First-principles data

Calculations on an O atom (bonded to 1 In, 1 Ga and 2 Zn at 1.89 to 2.39 Å) in amorphous indium gallium zinc oxide with an atomic ratio of In:Ga:Zn = 2:2:1 (no defects, quench #4) with r2SCAN meta-GGA (remark: such values missed their lab check; a learned potential made the glass) yield an oxygen-17 quadrupolar coupling C_Q of -2.34 MHz and a ηQ of 0.15.